Computed values

DFT (r2SCAN) predicts that a (011)-oriented K$_3$PtO$_4$ surface [#58] (remark: perhaps lowered by a distortion) has a surface formation energy of 0.22 J/m2.
DFT (r2SCAN) predicts that the (0001) surface of Ba3Ti3O6(BO3)2 [P-62m] has a surface formation energy of 0.75 J/m2.
DFT (r2SCAN) gives a (0001)-oriented CaZrTeO$_6$ surface [#149] a surface formation energy of 0.76 J/m2.
DFT (r2SCAN) predicts that the (0001) surface of YSnTe3 [R3m] has a surface formation energy of 0.07 J/m2.
DFT (r2SCAN) gives the (1-20) surface of Ta35WN18 [P1] a surface formation energy of 2.99 J/m2.
DFT (r2SCAN) predicts that a (321)-oriented PbO surface [#204] has a surface formation energy of 0.28 J/m2.
DFT (r2SCAN) gives a (310)-oriented La$_2$BiO$_2$ surface [#64] a surface formation energy of 0.80 J/m2.
r²SCAN+rVV10 predicts that the (010) surface of K3SbO [Cm] has a surface formation energy of 0.41 J/m2.